Computed values

| Crystal | Symmetry | Functional | Density [g/cm³] | Energy above competing phases [meV/atom] | Cohesive energy [eV/atom] |
|---|---|---|---|---|---|
| ordered Sn0.25Ge0.5Si0.25 | I-42d, no. 122 | r²SCAN | 4.92 | 38 | 3.88 |